First-principles data

Within DFT-HSE06, La₃NiSi₃ (010) [Imm2] (t_film = 6.5 Å) (remark: doubtful: it includes the strain energy of another functional's geometry) is found to have an E_surf of 1.4 J/m².
Te(S) in titanium(II) sulfide [P-6m2] (1-in-27 replacement) was studied in SevenNet-0 (machine-learned potential), where its substitution energy E_sub equals 2.4 eV.
Neutral V(Ga) in W₂GaSi₃ [P4mm] (vs. pure elements, 24 atoms/cell) was studied in DFT-PBEsol, where its formation energy E_f equals 3.0 eV.
Within DFT-r2SCAN, the (010) surface of Cd4S3Se [C2/m] (5.8 Å film) is found to have an electronic DOS in a window of about ±0.2 eV centered on the Fermi energy of 0.264 states/eV per atom.
AlB2-type YB2 [P6/mmm] was studied in DFT-r2SCAN, where its electronic DOS in a window of about ±0.4 eV centered on the Fermi energy equals 0.290 states/eV per atom.
Neutral Mg(Ba) in Ba₂MgAg₇ [P-4m2] (calculated in a cell of 30 atoms) was studied in r2SCAN+SOC, where its electronic DOS in a window of about ±0.4 eV centered on the Fermi energy equals 0.376 states/eV per atom.
Ba₂Ir₂SnSi [P4mm] was studied in DFT-PBEsol, where its length of lattice vector a equals 4.270 angstrom and its length of lattice vector c equals 8.710 angstrom.
Ag(Pd) (next to 4 Al and 8 Pd) in TaPd₆Al [P4/mmm] (1-in-24 replacement) was studied in rev-vdW-DF2, where its electronic DOS in a window of about ±0.4 eV centered on the Fermi energy equals 0.378 states/eV per atom.